DFT results

| Formula | Space group | System | Functional | Result |
|---|---|---|---|---|
| FeMn3Zn4 | P4/mmm | biaxially strained by +2% in the (001) plane | PBE+rVV10L | density of states within about 0.2 eV of the Fermi level 0.610 states/eV per atom; spin polarisation near the Fermi level -40.71 %; largest spin moment on one atom 2.891 μB |
| CdO3Zn2 | C2 | - | GGA-PBEsol | volume 13.2 Å³/atom |